* Cd2 Mg1 O6 Zn3 (space group No. 8): RPBE theoretical bandgap 0.78 eV
* Al1 Cu1(112̄0) slab (space group No. 187), slab thickness = 5.5 Å: LDA work function φ 4.30 eV
* Mo1 Se1 Te1 (space group No. 160), ultrathin sheet, 2-layer: LDA (remark: doubtful) E_vac − E_CBM 4.95 eV
* Pb1 S1 Sn1 Te1(112̄0) slab (space group No. 160), slab thickness = 8.8 Å: PW91 ionization energy 4.62 eV
* VMoN2 (space group P-3m1), (10-10) surface, 9.6 Å film: r2SCAN work function φ 4.29 eV
* Li4Ga4Si3Ge (space group P-43m): PBEsol incompressibility 62 GPa
* InGaAl2O6 (space group Cm): HSE06 theoretical bandgap 3.88 eV
* InSe (space group R3m), sheet, 1 layer: PBE+D3(BJ) cleavage energy 0.31 J/m²